At the RPBE//r2SCAN+rVV10 level, the reaction Al(acac)3* → Al vacancy + Al(acac)3(g) at a top Al atom (originally bonded to 6 F) on (01-12) surface of α-AlF3 at its hexacoordinate site (1.92 nm² surface cell) (remark: not checked against measurements; a state may be metastable; crowded by its periodic images) shows a desorption energy (E_des) of the etch product of 0.51 eV.
According to ωB97M-V//r2SCAN+rVV10, the reaction La(CF3COO)2* + F* → La vacancy + LaF(CF3COO)2(g) at a top La atom (originally bonded to 9 F) on LaF3(0001) (1.33 nm² surface cell) (remark: not checked against measurements) has a desorption energy (E_des) of the etch product of 6.81 eV.
According to RPBE//r2SCAN+rVV10, the reaction CoCl2* → Co vacancy + CoCl2(g) at a top Co atom (originally bonded to 5 F) on CoF2(110) (1.25 nm² surface cell) (remark: not checked against measurements; a structure isn't fully relaxed; its electronic state is in doubt) has a desorption energy (E_des) of the etch product of 1.27 eV.
According to HSE06-D3(BJ)//r2SCAN+rVV10, the reaction PdI2* → Pd vacancy + PdI2(g) at a top Pd atom (originally bonded to 4 Cl) on α-PdCl2(110) surface (1.55 nm² surface cell) (remark: not checked against measurements; another spin state is close in energy) has a desorption energy (E_des) of the etch product of 5.73 eV.
At the rev-vdW-DF2//r2SCAN+rVV10 level, the reaction Ca(HCOO)2* + 2 H* (on O) → Ca vacancy holding 2 H + Ca(HCOO)2(g) at a top Ca atom (originally bonded to 5 O) on clean (100) surface of CaO (1.37 nm² surface cell) (remark: not checked against measurements; a state may be metastable) shows a desorption energy (E_des) of the etch product of 3.68 eV.
At the ωB97M-V//r2SCAN+rVV10 level, the reaction HfBr4* → Hf vacancy + HfBr4(g) at a top Hf atom (originally bonded to 6 F; already out on the surface, 6.3 Å from its lattice site) on fluorinated monoclinic HfO2(-111), with 18.3 F per nm² (in a rebuilt form of the surface, 1.31 nm² cell) (remark: not checked against measurements; a state may be metastable; the surface has many rebuilt forms, and lower ones may exist; the surface is metastable, as it has a lower form) shows a desorption energy (E_des) of the etch product of 2.37 eV.
At the rev-vdW-DF2//r2SCAN+rVV10 level, the reaction Mg(CH3)2* → Mg vacancy + Mg(CH3)2(g) at a top Mg atom (originally bonded to 3 O and 3 F) on fluorinated MgO(111), with 13.1 F per nm² (1.22 nm² surface cell) (remark: not checked against measurements) shows a desorption energy (E_des) of the etch product of 4.11 eV.
At the rev-vdW-DF2//r2SCAN+rVV10 level, the reaction Mg(CNCH3)* + 2 Cl* → Mg vacancy + MgCl2(CNCH3)(g) at a top Mg atom (originally bonded to 5 Cl) on MgCl2(10-14) (1.56 nm² surface cell) (remark: not checked against measurements) shows a desorption energy (E_des) of the etch product of 2.88 eV.
At the r2SCAN+rVV10 level, the reaction Cr(acac)* + 2 F* → Cr vacancy + CrF2(acac)(g) at a top Cr atom (originally bonded to 5 F) on CrF3(01-12) (5-fold-coordinated site) (1.27 nm² surface cell) (remark: not checked against measurements; includes a rearrangement of the surface) shows a desorption energy (E_des) of the etch product of 7.01 eV.
According to HSE06-D3(BJ)//r2SCAN+rVV10, the reaction Sn(SCH3)4* → Sn vacancy + Sn(SCH3)4(g) at a top Sn atom (originally bonded to 5 O and 1 F) on fluorinated rutile SnO2 (110) facet with 9.3 × 10¹⁴ F atoms/cm² (1.29 nm² surface cell) (remark: not checked against measurements; a state may be metastable; sensitive to the slab's thickness) has a desorption energy (E_des) of the etch product of 2.86 eV.
At the rev-vdW-DF2//r2SCAN+rVV10 level, the reaction Sn(NMe2)4* → Sn vacancy + Sn(NMe2)4(g) at a top Sn atom (originally bonded to 6 F) on SnF4(001) (1.65 nm² surface cell) (remark: not checked against measurements; a state may be metastable) shows a desorption energy (E_des) of the etch product of 3.99 eV.
At the HSE06-D3(BJ)//r2SCAN+rVV10 level, the reaction Sc(NH2)2* + F* → Sc vacancy + ScF(NH2)2(g) at a top Sc atom (originally bonded to 5 F) on ScF3(100) at its fivefold site (1.62 nm² cell) (remark: not checked against measurements; includes a rearrangement of the surface; the vacancy's form may be peculiar to r2SCAN+rVV10) shows a desorption energy (E_des) of the etch product of 6.20 eV.
According to RPBE//r2SCAN+rVV10, the reaction Co(NMe2)2* → Co(NMe2)2(g) at the added Co atom (originally bonded to 4 Cl) on CoCl2(10-14) with one added CoCl2 unit (1.49 nm² surface cell) (remark: not checked against measurements; its electronic state is in doubt) has a desorption energy (E_des) of the etch product of 0.96 eV.
At the RPBE//r2SCAN+rVV10 level, the reaction Cu(CH3COO)* + Cl* → Cu vacancy + CuCl(CH3COO)(g) at a top Cu atom (originally bonded to 4 Cl) on CuCl2(001) (1.67 nm² surface cell) (remark: not checked against measurements; a lower magnetic state may exist; its electronic state is in doubt) shows a desorption energy (E_des) of the etch product of 0.34 eV.
At the r2SCAN+rVV10 level, the reaction Zr(PEt3)* + 4 F* → ZrF4(PEt3)(g) at the added Zr atom (originally bonded to 6 F) on β-ZrF4(100) with one additional formula unit of ZrF4 (1.54 nm² surface cell) (remark: not checked against measurements; a state may be metastable) shows a desorption energy (E_des) of the etch product of 2.65 eV.
At the ωB97M-V//r2SCAN+rVV10 level, the reaction Al(CF3COO)2* + F* → Al vacancy + AlF(CF3COO)2(g) at a top Al atom (originally bonded to 3 F and 3 O) on fluorinated α-Al2O3 (0001) surface with an F coverage of 10.2 nm⁻² (with surface reconstruction, 1.37 nm² surface cell) (remark: not checked against measurements; the surface has many rebuilt forms, and lower ones may exist) shows a desorption energy (E_des) of the etch product of 5.93 eV.
According to r2SCAN+rVV10, the reaction Ca(C2H5)* + F* → Ca vacancy + CaF(C2H5)(g) at a top Ca atom (originally bonded to 7 F) on CaF2(111) (1.52 nm² surface cell) (remark: not checked against measurements) has a desorption energy (E_des) of the etch product of 6.12 eV.
According to HSE06-D3(BJ)//r2SCAN+rVV10, the reaction Hf(SCH3)3* + Cl* → Hf vacancy + HfCl(SCH3)3(g) at a top Hf atom (originally bonded to 4 O and 3 Cl) on chlorinated monoclinic HfO2(-111), with 9.2 Cl per nm² (1.31 nm² cell) (remark: not checked against measurements; includes the strain of a crowded layer; may include a rearrangement of the surface) has a desorption energy (E_des) of the etch product of 3.39 eV.
According to rev-vdW-DF2//r2SCAN+rVV10, the reaction Zr(C2H5)4* → Zr vacancy + Zr(C2H5)4(g) at a top Zr atom (originally bonded to 6 F) on β-phase ZrF4(-111) (1.80 nm² surface cell) (remark: not checked against measurements) has a desorption energy (E_des) of the etch product of 1.19 eV.
According to rev-vdW-DF2//r2SCAN+rVV10, the reaction NiCl2(N2H4)* → NiCl2(N2H4)(g) at the added Ni atom (originally bonded to 3 Ni) on Ni(111) + adatom (1.30 nm² surface cell) (remark: not checked against measurements; a state may be metastable) has a desorption energy (E_des) of the etch product of 3.12 eV.
According to rev-vdW-DF2//r2SCAN+rVV10, the reaction PbH2* → Pb vacancy + PbH2(g) at a top Pb atom (originally bonded to 7 F) on β-PbF2(111) (1.35 nm² cell) (remark: not checked against measurements; a state may be metastable; may include a rearrangement of the surface; the vacancy's form may be peculiar to r2SCAN+rVV10) has a desorption energy (E_des) of the etch product of 1.88 eV.
According to ωB97M-V//r2SCAN+rVV10, the reaction Zn(en)* + 2 F* → Zn vacancy + ZnF2(en)(g) (en = ethylenediamine) at a top Zn atom (originally bonded to 5 F) on ZnF2(110) (1.65 nm² cell) (remark: not checked against measurements) has a desorption energy (E_des) of the etch product of 5.17 eV.
According to r2SCAN+rVV10, the reaction Hf(CO)2* + 4 F* → Hf vacancy + HfF4(CO)2(g) at a top Hf atom (originally bonded to 6 F) on amorphous HfOF2 (1.39 nm² cell) (remark: not checked against measurements; a state may be metastable; one site of one small amorphous model) has a desorption energy (E_des) of the etch product of 3.17 eV.
At the RPBE//r2SCAN+rVV10 level, the reaction Cu(CH3)* → Cu vacancy + Cu(CH3)(g) at a top Cu atom (originally bonded to 3 I) on CuI(110) (1.52 nm² surface cell) (remark: not checked against measurements; includes a rearrangement of the surface; the vacancy's form may be peculiar to r2SCAN+rVV10) shows a desorption energy (E_des) of the etch product of 0.88 eV.
According to ωB97M-V//r2SCAN+rVV10, the reaction Ti(NMe2)4* → Ti vacancy + Ti(NMe2)4(g) at a top Ti atom (originally bonded to 4 O and 2 F) on anatase TiO2(101) covered with 10.3 F per nm² (1.16 nm² surface cell) (remark: not checked against measurements; a state may be metastable) has a desorption energy (E_des) of the etch product of 2.51 eV.
According to r2SCAN+rVV10, the reaction Ga(tfac)3* → Ga vacancy + Ga(tfac)3(g) (tfac = trifluoroacetylacetonate) at a top Ga atom (originally bonded to 3 F and 2 O) on fluorinated β-Ga2O3(010), with 11.6 F per nm² (1.37 nm² cell) (remark: not checked against measurements; a state may be metastable; crowded by its periodic images; the surface is metastable, as it has a lower form) has a desorption energy (E_des) of the etch product of 3.41 eV.
At the r2SCAN+rVV10 level, the reaction MnI* + Cl* → Mn vacancy + MnClI(g) at a top Mn atom (originally bonded to 5 Cl) on MnCl2(10-14) (1.58 nm² cell) (remark: not checked against measurements) shows a desorption energy (E_des) of the etch product of 2.78 eV.
At the rev-vdW-DF2//r2SCAN+rVV10 level, the reaction Sr(NMe2)* + F* → Sr vacancy + SrF(NMe2)(g) at a top Sr atom (originally bonded to 7 F) on SrF2(111) (1.29 nm² surface cell) (remark: not checked against measurements) shows a desorption energy (E_des) of the etch product of 5.65 eV.
At the HSE06-D3(BJ)//r2SCAN+rVV10 level, the reaction Ga(NMe2)2* + F* → GaF(NMe2)2(g) at the added Ga atom (originally bonded to 6 F) on GaF3(01-12) with one added GaF3 unit (2.01 nm² cell) (remark: not checked against measurements; a state may be metastable) shows a desorption energy (E_des) of the etch product of 3.86 eV.
At the r2SCAN+rVV10 level, the reaction Y* + 3 F* → YF3(g) at the added Y atom (originally bonded to 6 F) on YF3(010) with one added YF3 unit (1.66 nm² surface cell) (remark: not checked against measurements) shows a desorption energy (E_des) of the etch product of 3.49 eV.
At the HSE06-D3(BJ)//r2SCAN+rVV10 level, the reaction Mg(tfac)2* → Mg vacancy + Mg(tfac)2(g) (tfac = trifluoroacetylacetonate) at a top Mg atom (originally bonded to 5 F) on MgF2(110) (1.58 nm² surface cell) (remark: not checked against measurements; a state may be metastable) shows a desorption energy (E_des) of the etch product of 4.20 eV.
According to r2SCAN+rVV10, the reaction YCl3(CH3CN)2* + 3 H* (on O) → Y vacancy holding 3 H + YCl3(CH3CN)2(g) at a top Y atom (originally bonded to 5 O) on clean Y2O3(111) surface of the bixbyite phase (1.94 nm² surface cell) (remark: not checked against measurements; a state may be metastable) has a desorption energy (E_des) of the etch product of 6.00 eV.